Ru₂RhCoAl₄ (space group R3m, #160), Cu on the Ru site (Cu_Ru) (8-fold site), substitution level 1/8 | HSE06 (remark: doubtful: the cells may be in different spin or electronic states, so their differences needn't come from the stated change) | near-Fermi-level density of states (DOS, window half-width ≈ 0.4 eV): 0.157 states/eV per atom
Ta₂Nb₃C₄ (space group C2/m, #12), neutral Nb-on-Ta antisite (Nb_Ta), supercell of 27 atoms | r²SCAN | average displacement of first-nearest-neighbor atoms away from the defect site: 0.011 Å | maximum displacement of a host atom from its unrelaxed position: 0.013 Å
RuAgSn₄ (space group Fmmm, #69), neutral Ag-on-Ru antisite (Ag_Ru), 24-atom simulation cell, with respect to the elemental phases | PBEsol | formation enthalpy: 1.07 eV
Mn2FeGa (space group P4/mmm), neutral Ga vacancy, 32-atom cell | r²SCAN (remark: doubtful: it relaxed to a cell whose proportions differ from the given one's by over 8%) | near-Fermi-level density of states (DOS, window half-width ≈ 0.4 eV): 0.585 states/eV per atom | electron spin polarization in an energy window around E_F: -53.37 % | total magnetic moment per cell: 76.01 μB | largest local spin magnetic moment μ_spin: 3.643 μB
SnHg₃S₄ (space group I4̄2m, #121), Cu on the Sn site (Cu_Sn), substitution level 1/4 | LDA | substitution energy E_sub: -0.84 eV
W2N3 (space group P63/mmc), B substituting for N (3-fold site), 1 in 24 | rVV10 | substitution energy E_sub: -3.73 eV
La2Pt4CuSi3 (space group C222), neutral La vacancy, 40-atom cell | r²SCAN (remark: doubtful) | near-Fermi-level density of states (DOS, window half-width ≈ 0.4 eV): 0.525 states/eV per atom
chalcopyrite CdGeAs2 (space group I-42d), Mg substituting for Ge, 1 in 8 | MACE-MPA-0 (machine-learned potential) | substitution energy E_sub: -0.28 eV